Q: What does r2SCAN+rVV10 on rev-vdW-DF2 geometries give for single Na atom on suspended single-layer 1H-NbS$_2$ with one V_S in the top face (remark: not checked against measurements; noisy, as this method makes the sheet falsely magnetic)?
A: The ΔE‡ for downward passage through the sheet, relative to the landing site on the upper face is 4.41 eV and the permeation barrier through the sheet from the lower side, relative to the adsorption site where the atom lands is 4.59 eV.

Q: What does optB88-vdW//rev-vdW-DF2 give for the transfer of one chlorine atom from adsorbed Mo(NH)Cl$_4$ to the Mo/N-terminated β-Mo$_2$N(001) surface to leave adsorbed Mo(NH)Cl$_3$ (remark: this method puts whole depositions too far uphill; the program warned about an electronic state)?
A: The energy change of the surface reaction, each species adsorbed on its own is -0.73 eV.

Q: What does r2SCAN give for a Ru interstitial defect (Ru$_\text{i}$) in corundum (Al$_2$O$_3$) (M$_{tot}$ = 2 μ_B at q = 0, M$_{tot}$ = 1 μ_B at q = -1) (remark: the spin is unsure; one charge is never the lowest (negative U))?
A: The configuration coordinate displacement ΔQ for the 0/-1 transition is 11.19 amu^½ Å and the peak atomic displacement for the 0/-1 charge-state pair is 0.96 Å.

Task: estimate the PBEsol + transition-state theory with r2SCAN vibrations result for the Al vacancy on the Al/Au-terminated (10$\bar{1}$) surface of P21/m AuAl (most stable ideal bulk termination, β = 92° cell setting) (remark: the same calculation in r2SCAN missed its lab check on pure metals' adatoms; a lower path may exist; a lower form of the defect may exist; may depend on the cell's size; this ideal face wouldn't be stable in equilibrium).
Answer: base-10 logarithm of the defect diffusion coefficient (cm²/s) across [010] at 300 °C -12.1, log10 [δ_sD_s (cm³/s)] across [010], 100 °C, stoichiometric compound -35.8, log10 [δ_sD_s (cm³/s)] across [010], 300 °C, stoichiometric compound -26.6 and log10 [δ_sD_s (cm³/s)] across [010], 400 °C, stoichiometric compound -24.1

Q: What does HISS give for Re on Si's site in alpha-quartz SiO2 (space group P3221) (net spin 4 μB at charge -1 and 3 μB at charge -2, in a metastable form at charge -2) (remark: the spin is unsure; a lower electronic state was found; such values missed their lab check)?
A: The E$_{abs}$ for electron photoemission to the conduction band from q = -2 (vertical) is 3.67 eV and the vertical emission energy for radiative hole capture at charge state -2 is 5.30 eV.

Q: What does r2SCAN give for Mn at the Σ5 (001) twist grain boundary in fcc Ir (substituting on the most compressed Ir site, one solute atom per 0.74 nm²) (remark: this method missed its lab check)?
A: The ΔE$_{seg}$ (bulk Ir substitutional reference, negative = exothermic segregation) is -0.07 eV.

Task: estimate the HSE06 ΔSCF result for a Ga atom (bonded to 6 O at 1.91 to 2.23 Å; 3.9 Å into the β-Ga2O3 from the interface) in a stack of SiO$_2$ (amorphous) on Ga$_2$O$_3$(001) (β phase) (remark: atoms' shifts narrowly missed their lab check; one small model of the interface).
Answer: ΔE$_B$(Ga 2p) relative to the average inside β-Ga$_2$O$_3$ -0.03 eV

Q: What does r2SCAN ΔSCF give for As on Ga's site next to N on As's site in zinc-blende GaAs (space group F-43m) (charge 0, atom: As with 3 As at 2.49 Å and 1 N at 3.00 Å, part of the defect) (remark: such values missed their lab check; one k-point can split like atoms by about 0.3 eV)?
A: The As 3d core-electron binding energy shift (ΔCEBE) relative to the pristine lattice is 1.01 eV, the As 3d BE shift due to initial-state effects, relative to the perfect lattice is 1.07 eV and the final-state contribution to the As 3d core-level shift relative to the perfect crystal is -0.06 eV.

Task: estimate the DD-PBE0 on r2SCAN geometries result for interstitial Cu in amorphous Ta$_2$O$_5$ (q = +2, mean over supercells) (remark: not checked against measurements; a learned potential made the glass).
Answer: barrier for 10 Å migration out of its deepest site 1.63 eV

Task: estimate the detailed balance with unit sticking on r2SCAN+rVV10//rev-vdW-DF2 result for SiBr$_3$N(CH$_3$)$_2$ adsorbed on the Si-terminated (112) surface of tetragonal MoSi$_2$ (remark: the same calculation in rev-vdW-DF2 missed its lab check on binding energies).
Answer: log10 k$_{des}$ (s⁻¹) at 200 °C 8.1, log10 k$_{des}$ (s⁻¹) at 300 °C 9.9 and log10 k$_{des}$ (s⁻¹) at 400 °C 11.2

Task: estimate the r2SCAN+rVV10 result for the reaction SiHCl(g) + H* → SiH2Cl* (insertion in a surface bond) at a surface Si atom on hydrogen-covered 4H-SiC(0001) (slab model with a 0.98 nm² lateral cell) (remark: not checked against measurements).
Answer: precursor-state adsorption energy before reaction (negative = bound) -0.47 eV and reaction energy relative to the separated reactants -2.05 eV

Task: estimate the r2SCAN result for a Ga atom (bonded to 5 O; to 4 O without the defect; 2.58 Å from the defect) at interstitial H (charge -1; as a hydroxyl; nearest metals Ga at 2.5 Å, Ga at 2.6 Å, Zn at 2.6 Å, In at 2.8 Å and Ga at 2.8 Å) in amorphous In-Ga-Zn-O (In:Ga:Zn = 1:2:1) (remark: not checked against measurements; a learned potential made the glass; it may ionize in a larger cell; metals trap two of the electrons, and in HSE06 such forms are almost never as stable as charge +1; without the cell's charged background, about 0.2 eV higher per unit of positive charge; with the core hole its sign may differ).
Answer: initial-state Ga 1s core-level binding energy shift relative to the Ga average in the defect-free film -0.13 eV and initial-state Ga 1s core-level binding energy shift relative to the same atom in the defect-free structure 0.05 eV